Computed values

r²SCAN run on amorphous InGaZnO4 quenched at 3 K/ps, O atom (bonded to 1 Ga and 3 Zn; 3.45 Å from the defect) at an O vacancy holding two H (charge +2; as one H on metal and a hydroxyl; the missing O was bonded to 2 In and 1 Zn; nearest metals In at 2.1 Å, Zn at 2.1 Å, In at 2.2 Å, Ga at 2.9 Å and Zn at 3.4 Å) (remark: not checked against measurements; a learned potential made the glass; without the cell's charged background, about 0.2 eV higher per unit of positive charge; with the core hole its sign may differ) finished: initial-state O 1s core-level binding energy shift relative to the O average in the defect-free film = 0.65 eV, O 1s BE shift (initial state only, same atom, defective minus pristine) = -0.06 eV